DFT results

Compound; Case; Functional; Remark; ΔBE_initial(F 1s) vs. F bonded to Mo in MoF₆(g) [eV]
hydroxyl-terminated monoclinic HfO₂ (1̄11) (terminal OH: 2.3 nm⁻², bridging OH: 2.3 nm⁻², H₂O: 2.3 nm⁻²); "F atom (bonded to Mo; accepting an H bond from O) of intact adsorbed MoF6, at a coverage of 0.76/nm²"; r2SCAN ΔSCF on r2SCAN+rVV10 geometries; "not checked against measurements; a bond of the surface opens"; -1.38